monoclinic HfO2 (P21/c), Sn on Hf's site next to Y on Hf's site, charge +1, spin 1, about C1 symmetry, nucleus: O with 3 Hf at 2.05 to 2.21 Å, 2.59 Å from the atom with the most spin by r²SCAN on HSE06 geometries -> quadrupolar coupling constant χ of oxygen-17 -2.42 MHz, local spin population from Voronoi analysis 0.119 electrons